Calculated properties

hexagonal LaCuO2 (space group P6_3/mmc, No. 194) | r2SCAN | electron effective mass 0.85 m₀
tetragonal Cu2InAlSe4 (space group I-4, No. 82), ε_biax = +1.5% in the (001) plane | r2SCAN | lowest zone-center optical phonon frequency (negative if imaginary) 59.63 cm^-1